Bi2 Ca1 Mg2 (space group P$\bar{3}$m1, No. 164), at 4 GPa by GW (G0W0 from PBEsol) → computed direct band gap 1.424 eV
calcite-type CdCO$_{3}$ by PET-OMAD-S (machine-learned potential) → B$_{0}$ 100 GPa [measured: bulk modulus 97 GPa]
Ga1 H1 Pb1 Sn1 (space group P3m1, No. 156) by LDA (remark: doubtful) → average DOS within approximately ±0.2 eV of the Fermi level 0.173 states/eV per atom
Bi1 In4 P3 (space group P$\bar{4}$3m, No. 215) by PET-OMAD-S (machine-learned potential) (remark: without LO-TO splitting) → maximum zone-center phonon frequency (no LO-TO splitting) 289 cm-1